Simulation summary

r²SCAN run on lanthanum palladium germanide (La8PdGe5) in I-4, interstitial nitrogen atom (N_i) finished: binding energy of a single interstitial N atom = 1.43 eV, ΔV_rel(N_i) = 1.3 Å³, change in the cell's net magnetic moment due to a single nitrogen interstitial = 0.00 Bohr magnetons